Simulation summary

Compound	Symmetry	System	Functional	D(E) averaged from about 0.4 eV below to about 0.4 eV above E_F [states/eV per atom]
magnesium tin indium sulfide MgSnIn4S8	R3m, No. 160	Tl at the In position (4-fold site), 1/8 substitution	hybrid DFT (HSE06)	0.024